Relaxed structures from a DFT study of interstitial Zn at the As core of the 30° Shockley partial in AlAs (F-43m)

They can include metastable forms and reference structures, such as a clean host or a free molecule. Learned potentials proposed many of the starting structures, and made any amorphous part.

The host after the guest has left (288 Al and 288 As atoms), relaxed in r2SCAN:
576
Lattice="21.4726 -19.6914 0.9582 20.3661 19.6914 -0.876 0 0 16.0645" pbc="T T T"
As 12.512 9.419 -0.376
Al 14.849 10.232 -0.253
Al 28.775 10.254 -0.315
As 17.211 6.136 -0.204
As 24.19 6.136 -0.177
Al 19.538 6.951 -0.172
Al 26.502 6.953 -0.233
As 19.514 9.411 -0.187
As 26.471 9.413 -0.236
Al 21.836 10.228 -0.182
As 14.874 12.694 -0.227
Al 17.206 13.51 -0.153
Al 24.163 13.511 -0.177
Al 17.276 3.678 -0.135
Al 24.261 3.679 -0.122
As 21.845 12.69 -0.146
As 17.266 15.968 -0.063
As 24.217 15.976 -0.101
Al 22.088 0.403 0.024
Al 19.594 16.802 -0.04
Al 15.084 0.411 0.058
Al 26.905 -2.861 0.222
As 12.746 -0.427 0.173
Al 12.957 -2.882 0.284
As 29.342 -6.947 0.382
As 31.693 -3.594 0.369
Al 10.688 -6.146 0.473
Al 31.671 -6.078 0.472
As 10.644 -3.655 0.485
As 8.392 -6.986 0.593
Al 6.173 -2.897 0.706
Al 34.048 -2.816 0.827
As 6.435 -0.43 0.799
Al 4.092 0.414 0.929
As 41.239 -0.427 1.071
Al 38.953 0.416 1.132
As 34.218 -0.373 1.226
As 4.267 2.872 1.199
Al 6.614 3.68 1.256
As 6.663 6.144 1.362
Al 34.546 3.749 1.482
As 34.586 6.199 1.522
Al 9.004 6.94 1.547
As 32.238 3.021 1.634
Al 11.347 10.272 1.608
As 11.396 2.791 1.689
As 13.694 6.123 1.713
Al 29.953 7.007 1.653
As 29.936 9.453 1.671
Al 13.74 3.658 1.794
Al 27.722 3.682 1.826
As 20.708 6.134 1.841
As 27.661 6.143 1.768
Al 16.031 6.948 1.79
Al 23.025 6.947 1.83
As 16.018 9.41 1.766
As 22.991 9.404 1.822
Al 18.348 10.228 1.819
Al 25.305 10.214 1.781
As 25.293 12.67 1.819
As 30.08 -0.429 1.914
As 18.461 2.863 1.887
As 25.418 2.859 1.893
Al 20.779 3.678 1.899
As 18.364 12.689 1.855
Al 20.688 13.51 1.87
Al 23.062 16.81 1.923
As 16.322 -0.421 2.037
As 23.252 -0.421 2.044
Al 18.618 0.409 2.021
Al 25.559 0.402 2.006
As 20.743 15.972 1.952
As 18.755 -16.814 2.21
Al 21.069 -15.983 2.173
As 21.141 -13.523 2.248
As 21.079 -3.691 2.185
Al 16.437 -2.877 2.192
Al 23.396 -2.875 2.184
Al 16.527 -12.69 2.311
Al 23.462 -12.699 2.257
As 16.531 -10.234 2.339
As 23.489 -10.24 2.282
Al 18.844 -9.421 2.289
Al 25.817 -9.427 2.327
As 18.821 -6.963 2.274
As 25.811 -6.968 2.296
Al 14.183 -6.172 2.333
Al 21.139 -6.148 2.253
As 14.139 -3.715 2.269
As 28.097 -3.688 2.269
Al 30.42 -2.829 2.305
Al 11.656 0.391 2.256
Al 32.213 0.668 2.301
Al 11.893 -9.458 2.429
As 11.881 -7.01 2.425
Al 28.139 -6.145 2.366
As 30.497 -10.274 2.465
As 32.839 -6.942 2.513
Al 7.234 -6.216 2.627
Al 9.537 -3.011 2.619
Al 35.183 -6.155 2.729
As 7.231 -3.769 2.707
As 35.239 -3.695 2.818
Al 37.592 -2.884 2.913
As 2.867 -0.414 2.907
Al 7.368 0.442 2.941
Al 0.565 0.42 2.993
As 37.817 -0.431 3.125
As 9.539 -0.605 3.241
Al 35.515 0.371 3.223
As 7.781 2.862 3.287
As 35.667 2.852 3.447
Al 33.426 7.018 3.542
Al 10.166 3.614 3.619
As 10.174 6.092 3.593
As 12.513 9.422 3.64
Al 31.144 3.828 3.674
As 31.101 6.263 3.661
Al 12.508 6.948 3.694
Al 28.772 10.226 3.7
As 14.966 2.861 3.828
As 28.889 2.862 3.822
As 17.217 6.142 3.811
As 24.186 6.132 3.838
Al 19.542 6.953 3.843
Al 26.498 6.95 3.781
As 19.514 9.41 3.829
As 26.464 9.406 3.78
Al 14.848 10.238 3.763
Al 21.834 10.224 3.834
As 14.871 12.703 3.791
Al 24.148 13.498 3.839
As 21.941 2.856 3.919
Al 17.287 3.688 3.877
Al 24.251 3.674 3.893
As 21.835 12.682 3.87
Al 17.205 13.515 3.866
As 24.172 15.957 3.916
As 26.692 -0.42 4.043
Al 22.072 0.4 4.035
Al 28.996 0.383 3.96
As 17.266 15.976 3.962
Al 19.601 16.809 3.978
As 12.993 -0.461 4.141
As 19.76 -0.415 4.057
Al 15.238 0.418 4.054
As 22.23 -16.811 4.166
Al 17.6 -15.996 4.234
Al 24.561 -15.983 4.171
As 17.59 -3.688 4.214
As 24.576 -3.695 4.212
Al 19.901 -2.87 4.179
Al 26.899 -2.867 4.245
As 17.67 -13.531 4.302
As 24.631 -13.523 4.258
Al 19.983 -12.707 4.265
Al 26.966 -12.715 4.324
As 20.003 -10.245 4.292
As 26.997 -10.247 4.345
Al 22.322 -9.427 4.289
As 15.339 -6.963 4.345
As 22.308 -6.968 4.267
Al 24.632 -6.152 4.29
Al 17.652 -6.146 4.279
Al 13.015 -2.925 4.296
As 13.051 -10.22 4.443
Al 15.366 -9.42 4.353
As 29.344 -6.948 4.398
As 31.704 -3.588 4.381
Al 29.331 -9.424 4.451
Al 10.743 -6.312 4.481
Al 31.674 -6.076 4.487
As 10.778 -3.899 4.487
As 8.402 -7.02 4.608
Al 6.102 -2.899 4.726
Al 34.081 -2.85 4.831
As 6.152 -0.426 4.864
Al 32.279 0.67 4.888
Al 3.914 0.447 4.972
As 41.255 -0.417 5.089
Al 38.943 0.411 5.163
As 4.24 2.889 5.225
As 34.415 -0.443 5.265
Al 6.599 3.689 5.289
As 6.655 6.149 5.39
Al 34.567 3.754 5.474
As 34.593 6.202 5.522
Al 9 6.939 5.57
Al 11.346 10.27 5.625
As 11.44 2.821 5.68
As 32.279 3 5.653
As 13.706 6.142 5.725
Al 29.949 7.016 5.689
As 29.936 9.46 5.701
As 9.596 -0.614 5.773
Al 13.764 3.683 5.8
Al 27.714 3.686 5.815
As 27.658 6.147 5.782
Al 23.026 6.947 5.847
Al 16.039 6.957 5.805
As 16.022 9.416 5.781
As 22.992 9.405 5.838
Al 18.351 10.229 5.835
Al 25.308 10.217 5.799
As 25.298 12.674 5.831
As 18.458 2.863 5.908
As 25.412 2.86 5.904
Al 20.778 3.677 5.92
As 20.707 6.134 5.858
As 18.366 12.689 5.87
Al 20.688 13.509 5.888
As 30.274 -0.362 5.96
Al 25.529 0.402 6.028
As 20.742 15.97 5.972
Al 23.06 16.804 5.95
As 16.307 -0.414 6.116
As 23.232 -0.424 6.057
Al 11.785 0.406 6.067
Al 18.612 0.41 6.068
As 18.752 -16.817 6.226
Al 21.07 -15.987 6.187
As 21.075 -3.692 6.196
Al 16.439 -2.871 6.225
Al 23.391 -2.877 6.199
As 21.142 -13.526 6.264
Al 16.532 -12.687 6.322
Al 23.466 -12.705 6.272
As 16.532 -10.232 6.348
As 23.493 -10.243 6.299
Al 18.845 -9.42 6.302
Al 25.821 -9.424 6.341
As 18.821 -6.963 6.284
As 25.819 -6.961 6.312
Al 21.137 -6.149 6.266
As 14.14 -3.706 6.324
As 28.122 -3.666 6.283
Al 30.451 -2.792 6.318
Al 14.181 -6.166 6.367
Al 28.15 -6.131 6.381
Al 9.564 -3.016 6.412
As 30.496 -10.276 6.485
Al 11.893 -9.451 6.484
As 11.88 -7.003 6.514
As 32.837 -6.943 6.53
Al 7.239 -6.207 6.627
As 7.253 -3.755 6.684
Al 35.179 -6.156 6.754
Al 7.499 0.419 6.751
As 35.227 -3.695 6.857
Al 37.577 -2.875 6.936
As 2.847 -0.423 6.986
Al 0.558 0.421 7.042
As 37.77 -0.416 7.165
Al 35.467 0.439 7.301
As 7.82 2.827 7.283
As 35.664 2.898 7.473
Al 10.189 3.595 7.623
As 10.181 6.078 7.608
Al 33.432 6.98 7.554
Al 31.119 3.755 7.666
As 31.111 6.205 7.668
Al 12.511 6.944 7.71
As 12.512 9.419 7.657
Al 28.775 10.254 7.717
As 14.943 2.859 7.847
As 28.851 2.882 7.829
As 17.211 6.136 7.828
Al 26.502 6.953 7.799
As 19.514 9.411 7.846
As 26.471 9.413 7.797
Al 14.849 10.231 7.779
As 14.874 12.694 7.806
Al 29.023 0.433 7.911
As 21.95 2.859 7.937
Al 17.276 3.678 7.897
Al 24.261 3.679 7.911
As 24.19 6.136 7.855
Al 19.538 6.951 7.86
Al 21.836 10.228 7.85
As 21.845 12.69 7.886
Al 17.205 13.51 7.88
Al 24.162 13.511 7.855
As 24.216 15.976 7.931
As 26.72 -0.412 8.031
As 17.265 15.968 7.969
Al 19.594 16.802 7.992
As 19.79 -0.419 8.073
Al 15.083 0.41 8.09
Al 22.088 0.403 8.057
As 22.225 -16.809 8.187
Al 24.554 -15.981 8.197
As 17.605 -3.697 8.23
As 24.58 -3.691 8.226
Al 19.912 -2.874 8.197
As 12.746 -0.428 8.203
Al 17.608 -15.986 8.254
As 17.67 -13.522 8.319
As 24.628 -13.521 8.282
Al 19.984 -12.702 8.28
Al 26.96 -12.706 8.346
As 20.002 -10.241 8.308
Al 22.323 -9.424 8.303
As 22.308 -6.964 8.282
Al 17.66 -6.154 8.295
Al 24.633 -6.149 8.304
Al 12.958 -2.882 8.316
Al 26.905 -2.861 8.254
As 26.995 -10.242 8.362
Al 15.372 -9.434 8.369
As 15.352 -6.979 8.359
As 29.342 -6.947 8.414
As 31.693 -3.595 8.401
As 13.066 -10.265 8.457
Al 29.329 -9.422 8.467
Al 10.689 -6.146 8.505
Al 31.671 -6.078 8.505
As 10.646 -3.655 8.516
As 8.392 -6.986 8.625
Al 6.173 -2.898 8.738
As 6.433 -0.431 8.831
Al 34.048 -2.816 8.859
Al 4.09 0.414 8.961
As 41.238 -0.427 9.103
Al 38.953 0.416 9.165
As 4.267 2.871 9.232
As 34.218 -0.373 9.259
Al 6.614 3.679 9.289
As 6.663 6.143 9.394
Al 34.546 3.749 9.514
As 34.585 6.199 9.554
Al 9.004 6.94 9.579
Al 11.347 10.272 9.64
As 11.398 2.793 9.722
As 32.238 3.021 9.667
As 13.695 6.124 9.745
Al 29.953 7.007 9.686
As 29.936 9.453 9.703
Al 13.742 3.658 9.826
As 27.661 6.143 9.8
Al 16.031 6.948 9.823
As 16.018 9.41 9.799
Al 25.305 10.215 9.813
As 30.08 -0.429 9.946
As 18.461 2.862 9.92
As 25.418 2.859 9.925
Al 20.778 3.678 9.932
Al 27.722 3.682 9.858
As 20.708 6.134 9.873
Al 23.025 6.947 9.863
As 22.991 9.404 9.854
Al 18.348 10.228 9.851
As 18.364 12.689 9.887
As 25.293 12.67 9.851
Al 20.688 13.511 9.902
Al 25.559 0.402 10.038
As 20.742 15.972 9.984
Al 23.061 16.81 9.955
As 16.321 -0.421 10.069
As 23.251 -0.421 10.076
Al 18.618 0.409 10.053
As 18.755 -16.814 10.243
Al 21.069 -15.983 10.205
As 21.078 -3.691 10.218
Al 16.437 -2.877 10.225
Al 23.396 -2.875 10.216
As 21.141 -13.523 10.28
Al 16.527 -12.69 10.343
Al 23.462 -12.699 10.289
As 23.489 -10.24 10.315
Al 18.844 -9.421 10.322
As 18.821 -6.963 10.306
As 25.811 -6.968 10.328
Al 21.138 -6.148 10.285
As 14.139 -3.714 10.301
As 28.096 -3.688 10.302
Al 30.42 -2.83 10.337
Al 11.659 0.393 10.284
Al 32.213 0.667 10.334
As 16.531 -10.233 10.371
Al 25.817 -9.427 10.36
Al 14.183 -6.172 10.366
Al 28.139 -6.145 10.398
As 30.497 -10.274 10.498
Al 11.893 -9.458 10.462
As 11.881 -7.01 10.457
As 32.839 -6.942 10.545
Al 9.537 -3.013 10.649
Al 7.234 -6.217 10.658
As 7.231 -3.77 10.739
Al 35.183 -6.155 10.762
As 35.239 -3.695 10.85
Al 37.592 -2.884 10.946
As 2.866 -0.414 10.94
Al 0.564 0.42 11.026
Al 7.369 0.444 10.971
As 37.817 -0.43 11.158
As 9.541 -0.605 11.265
Al 35.515 0.371 11.256
As 7.783 2.863 11.319
As 35.667 2.852 11.48
As 10.174 6.092 11.625
Al 33.426 7.018 11.574
Al 10.167 3.614 11.652
Al 31.144 3.828 11.706
As 31.101 6.263 11.694
Al 12.508 6.948 11.726
As 12.513 9.423 11.672
Al 28.772 10.227 11.732
As 17.217 6.143 11.843
Al 26.498 6.95 11.814
As 26.464 9.406 11.812
Al 14.849 10.238 11.795
As 14.871 12.704 11.823
As 14.966 2.861 11.861
As 28.889 2.862 11.855
Al 17.287 3.688 11.91
Al 24.251 3.674 11.925
As 24.186 6.132 11.87
Al 19.542 6.953 11.875
As 19.514 9.41 11.861
Al 21.835 10.224 11.866
As 21.835 12.683 11.902
Al 17.205 13.515 11.898
Al 24.149 13.498 11.871
As 24.172 15.958 11.948
Al 28.996 0.383 11.992
As 21.941 2.856 11.952
As 17.267 15.976 11.994
Al 19.601 16.81 12.011
As 19.76 -0.415 12.09
As 26.692 -0.42 12.075
Al 15.236 0.418 12.085
Al 22.071 0.4 12.067
As 22.23 -16.811 12.198
Al 24.561 -15.983 12.203
As 17.59 -3.688 12.247
As 24.576 -3.695 12.244
Al 19.901 -2.87 12.211
As 12.991 -0.459 12.174
Al 17.6 -15.996 12.267
As 17.67 -13.531 12.335
As 24.63 -13.523 12.29
Al 19.983 -12.707 12.297
As 20.003 -10.245 12.324
Al 22.322 -9.426 12.321
As 22.308 -6.968 12.299
Al 24.632 -6.152 12.323
Al 17.652 -6.146 12.312
Al 13.014 -2.923 12.328
Al 26.899 -2.867 12.278
Al 26.966 -12.715 12.357
As 26.997 -10.247 12.377
Al 15.366 -9.419 12.386
As 15.339 -6.962 12.378
As 29.344 -6.947 12.43
As 31.704 -3.588 12.413
As 13.05 -10.22 12.475
Al 29.331 -9.424 12.483
Al 10.743 -6.31 12.513
Al 31.674 -6.076 12.519
As 10.777 -3.897 12.52
As 8.402 -7.019 12.64
Al 6.102 -2.899 12.759
Al 34.081 -2.85 12.863
As 6.154 -0.426 12.895
Al 32.279 0.67 12.921
Al 3.916 0.446 13.003
As 41.256 -0.417 13.122
Al 38.944 0.411 13.196
As 34.415 -0.443 13.297
As 4.241 2.889 13.257
Al 6.599 3.689 13.322
As 6.655 6.15 13.422
Al 34.567 3.754 13.506
As 34.593 6.203 13.554
Al 9 6.939 13.603
As 11.44 2.821 13.713
As 32.279 3.001 13.686
Al 29.949 7.016 13.722
As 29.936 9.46 13.733
Al 11.346 10.27 13.657
As 9.595 -0.612 13.8
Al 13.763 3.684 13.832
Al 27.714 3.686 13.847
As 13.706 6.142 13.757
As 27.658 6.147 13.815
Al 16.039 6.957 13.837
As 16.022 9.416 13.813
Al 25.308 10.217 13.831
As 18.458 2.863 13.94
As 25.411 2.86 13.936
As 20.707 6.134 13.891
Al 23.026 6.947 13.879
As 22.993 9.406 13.87
Al 18.351 10.229 13.867
As 18.366 12.689 13.902
As 25.299 12.675 13.863
Al 20.689 13.51 13.92
As 30.274 -0.362 13.992
Al 20.778 3.677 13.952
As 20.742 15.97 14.005
Al 23.06 16.804 13.983
As 16.306 -0.413 14.148
As 23.232 -0.424 14.089
Al 11.784 0.406 14.103
Al 18.611 0.41 14.1
Al 25.529 0.402 14.061
Al 21.07 -15.988 14.219
As 21.075 -3.692 14.228
Al 23.391 -2.877 14.231
As 18.752 -16.817 14.259
As 21.142 -13.526 14.296
Al 23.466 -12.705 14.304
As 23.493 -10.243 14.331
Al 18.845 -9.42 14.335
As 18.821 -6.963 14.316
As 25.819 -6.961 14.344
Al 21.137 -6.149 14.299
As 28.122 -3.666 14.315
Al 16.438 -2.871 14.258
Al 16.532 -12.687 14.354
As 16.532 -10.232 14.38
Al 25.821 -9.424 14.374
Al 14.18 -6.165 14.399
Al 28.15 -6.131 14.413
As 14.139 -3.705 14.356
Al 9.563 -3.012 14.446
Al 30.451 -2.792 14.35
As 30.496 -10.275 14.517
Al 11.893 -9.451 14.516
As 11.879 -7.002 14.546
As 32.837 -6.943 14.562
Al 7.24 -6.206 14.659
As 7.253 -3.754 14.716
Al 35.179 -6.155 14.787
Al 7.501 0.42 14.783
As 35.227 -3.694 14.889
Al 37.577 -2.875 14.968
As 2.85 -0.423 15.018
Al 0.56 0.421 15.074
As 37.77 -0.416 15.197
Al 35.466 0.439 15.333
As 7.82 2.828 15.316
As 35.664 2.898 15.505
As 10.181 6.079 15.64
Al 33.432 6.98 15.587
Al 10.188 3.595 15.654
Al 31.119 3.755 15.699
As 31.111 6.205 15.7
Al 12.511 6.944 15.742
Al 29.023 0.433 15.944
As 14.943 2.859 15.879
As 28.851 2.882 15.861
As 21.95 2.859 15.969
As 19.79 -0.419 16.105
As 26.72 -0.412 16.063
As 22.225 -16.809 16.219
Al 24.554 -15.98 16.229
Al 19.912 -2.874 16.229
Al 17.608 -15.986 16.286
As 24.628 -13.521 16.314
Al 19.984 -12.702 16.313
As 20.003 -10.241 16.34
Al 22.323 -9.424 16.335
As 22.308 -6.964 16.314
Al 17.66 -6.154 16.327
Al 24.633 -6.149 16.337
As 17.606 -3.697 16.262
As 24.58 -3.691 16.258
As 17.67 -13.522 16.351
Al 26.96 -12.705 16.378
As 26.995 -10.241 16.394
Al 15.372 -9.434 16.401
As 15.352 -6.978 16.391
As 13.066 -10.265 16.489
Al 29.329 -9.422 16.499
